YScWO6 [P-31c], electrons by HSE06+SOC → maximum S²σ/τ at room temperature 11 ×10¹⁰ W/(m K² s), maximum S²σ/τ at 600 K 13 ×10¹⁰ W/(m K² s), maximum S²σ/τ at 900 K 12 ×10¹⁰ W/(m K² s)
Hf4CaSr3O12 [Pm, no. 6], electrons in the conduction band by r2SCAN+SOC → maximum S²σ/τ at room temperature 7.4 ×10¹⁰ W/(m K² s), maximum S²σ/τ at 600 K 28 ×10¹⁰ W/(m K² s), maximum S²σ/τ at 900 K 53 ×10¹⁰ W/(m K² s)
pyrochlore In2Ge2O7, free holes by HSE06+SOC → maximum S²σ/τ at room temperature 33 ×10¹⁰ W/(m K² s), maximum S²σ/τ at 600 K 39 ×10¹⁰ W/(m K² s), maximum S²σ/τ at 900 K 38 ×10¹⁰ W/(m K² s)
CuGa(SO4)2 [C2/m], holes by HSE06+SOC (remark: The holes are so heavy that they may hop rather than move in bands, which the calculation assumes) → maximum S²σ/τ at room temperature 7.8 ×10¹⁰ W/(m K² s), maximum S²σ/τ at 600 K 6.1 ×10¹⁰ W/(m K² s), maximum S²σ/τ at 900 K 4.6 ×10¹⁰ W/(m K² s)